| crystal | symmetry | case | theory | result |
|---|---|---|---|---|
| S2 Ta5 | I4/mmm, No. 139 | - | r²SCAN+rVV10 | compression modulus 117 GPa |
| UHf3N4 | R-3m | (01-15) surface | r²SCAN | surface energy γ 1.90 J/m2 |
| Cd23 Mg8 Se32 Sr1 | P-42m, No. 111 | - | HSEsol | calculated band gap including spin-orbit coupling 1.85 eV; density 5.04 g/cm³; E_hull (compound itself excluded from the hull) 26 meV atom⁻¹ |
| V4GaSnC2 | Pmmn | - | r²SCAN | compression modulus 179 GPa |